hexagonal cadmium telluride(11-20) slab (P6_3mc, hexagonal), 4.6 Å thick
functional: PET-OMAD-S (machine-learned potential)
specific surface energy: 0.21 J/m2

HfZrN2 (P-1), Cl substituting for N (next to 4 Hf and 2 Zr), 1 in 16
functional: DFT (r2SCAN)
mean density of states in a window of roughly ±0.4 eV centred on EF: 0.320 states/eV per atom

RuTe2 (Pa-3), (001) surface, 12.8 Å film
functional: SevenNet-0 (machine-learned potential)
specific surface energy: 0.60 J/m2

BiSbTe3 (C2/m), sheet, 2 layers
functional: hybrid DFT (HSE06)
IP: 4.95 eV